DFT results

Crystal	Space group	System	measured	Method	Density of states within about 0.4 eV of the Fermi level [states/eV per atom]	Largest spin moment on one atom [μB]
Pt3Fe	P4/mmm	+2.25% biaxial strain in the (001) plane, other dimensions held	unstrained Pt3Fe (Cu3Au type, Pm-3m): ordered moment = 3.3 μB (for Fe, atomically ordered, neutron diffraction)	DFT (PBE)	0.987	3.310